{"formula": "TiRuSi", "sg": "No. 62", "case": "ε_biax = -3% in the (001) plane", "xc": "DFT (r2SCAN)", "near-Fermi-level density of states (DOS, window half-width ≈ 0.4 eV) [states/eV per atom]": 0.447, "E_strained − E_unstrained [meV atom⁻¹]": 14.38, "average in-plane normal stress (+ tensile, − compressive) [GPa]": -6.177}
{"formula": "FeAu", "sg": "No. 166", "xc": "EAM (force field)", "volume [Å3/atom]": 14.2}
{"formula": "PtPdSb4", "sg": "R-3m", "xc": "PBEsol+DMFT", "largest local d moment surviving at long times in the paramagnet [Bohr magnetons]": 0.014, "largest instantaneous d-shell magnetic moment [Bohr magnetons]": 0.731, "quasiparticle mass renormalisation": 1.005}
{"formula": "rhombohedral Sb₂Te₃", "case": "+1.12% [1-100]/[0001] shear strain", "xc": "HSE06+D3", "calculated minimum direct band gap [eV]": 0.372, "E_strained − E_unstrained [meV atom⁻¹]": 0.264, "shear stress τ [GPa]": 0.230}
{"formula": "TiSn₂O₆", "sg": "No. 162", "case": "P-31m-ordered, unlike-pair fraction 33%", "xc": "DFT (r2SCAN)", "remark": "doubtful: a label or description may not fit the structure that was computed", "energy relative to the P-31m ordering with 67% unlike pairs [meV atom⁻¹]": -67.01}
{"formula": "A15 V3Sn", "sg": "Pm-3n", "xc": "DFT-PBEsol", "near-Fermi-level density of states (DOS, window half-width ≈ 0.2 eV) [states/eV per atom]": 1.599}
{"formula": "AlSe₂", "sg": "No. 1", "xc": "DFT (r2SCAN)", "compression modulus [GPa]": 23}
{"formula": "Al₂GaSe₃", "sg": "No. 12", "xc": "HSE06+D3", "volume [Å3/atom]": 25.5}